Computed values

mBEEF run on MgHg3RhNi (C2/m), at 12 GPa finished: electronic DOS in a window of about ±0.2 eV centered on the Fermi energy = 0.393 states/eV per atom